{"formula": "Ge2Sn", "sg": "#164", "case": "(10-11) facet, H-terminated 10.3 Å slab", "xc": "DFT-PBEsol", "remark": "doubtful: the gap is so narrow that the bands may be crossed or inverted", "computed minimum direct energy gap [eV]": 0.093}
{"formula": "Ge2MgSc", "sg": "#38", "xc": "DFT-PBE", "D(E) averaged from about 0.4 eV below to about 0.4 eV above EF [states/eV per atom]": 0.459}
{"formula": "In2TeSe", "sg": "R3m", "case": "sheet, 2 layers", "xc": "PBEsol+D3", "remark": "doubtful", "valence band maximum below the vacuum level [eV]": 5.12}
{"formula": "tetragonal OSn", "case": "neutral vacancy on the oxygen sublattice (VO), 32-atom supercell at -0.75% (001) epitaxial strain", "xc": "optB88-vdW", "D(E) averaged from about 0.4 eV below to about 0.4 eV above EF [states/eV per atom]": 0.052}